DFT results

At the hybrid DFT (HSE06) level, the Mn$_\text{i}$ defect in diamond cubic elemental silicon (charge +2, spin 5/2, about Td symmetry, nucleus: Si with 4 Si at 2.35 to 2.36 Å, 5.96 Å from the atom with the most spin, mean of 12 alike) (remark: the isotropic part lacks core polarization) shows a ²⁹Si principal hyperfine coupling constant (smallest in magnitude) of -0.21 MHz, an intermediate-magnitude principal value of the ²⁹Si hyperfine tensor of -0.24 MHz and a largest-magnitude principal component of A(²⁹Si) of -0.73 MHz. According to hybrid DFT (HSE06), As on Si's site next to a vacancy of C in 4H-SiC (P63mc) (4H polytype, charge 0, spin 1/2, on the hexagonal site of Si and the quasi-cubic site of C, about Cs symmetry, nucleus: Si with 3 C at 1.88 Å, with the most spin) (remark: the isotropic part lacks core polarization) has a ²⁹Si principal hyperfine coupling constant (smallest in magnitude) of -370 MHz, an intermediate-magnitude principal value of the ²⁹Si hyperfine tensor of -371 MHz and a largest-magnitude principal component of A(²⁹Si) of -522 MHz.